ilmenite-type LiNbO<sub>3</sub>, substitutional Mg on the Li site (Mg<sub>Li</sub>), at the chemical potential limit most favorable to the defect | r2SCAN with HSE06 band edges (remark: further charges may be stable) | defect formation energy E^f for a mid-gap Fermi level -0.36 eV
Al<sub>4</sub>TiO<sub>8</sub> (C2/m, no. 12), O vacancy defect (Vac<sub>O</sub>), Wyckoff position 4i (0.36, 0, 0.54), at the chemical potential limit that most favours the defect | r2SCAN with HSE06 band edges (remark: further charges may be stable) | defect formation energy E^f for a mid-gap Fermi level -1.24 eV